First-principles data

HSE06 gives huebnerite WMnO4 (lattice parameters and atomic positions from r2SCAN+D3) (remark: on the structure from r²SCAN+D3, of the electrons alone, at long wavelengths) a refractive index of 2.23 and a refractive index anisotropy (Δn) of 0.158. When it is measured, the refractive index is 2.22 (huebnerite, at 589 nm) and the size of the birefringence is 0.13 (hübnerite, single crystal, at 589 nm).